Simulation summary

We ran ωB97X-D3(BJ) on gaseous MoCl5(thf) (name: pentachloro(tetrahydrofuran)molybdenum) and found that its shortest Mo-Cl distance (center to ligand) is 2.224 Å, its longest Mo-Cl distance (center to ligand) is 2.304 Å, its Mo-O distance is 2.189 Å, its smallest Cl-Mo-Cl angle is 89 degrees, its largest Cl-Mo-Cl angle is 177 degrees and its smallest Cl-Mo-O angle is 82 degrees.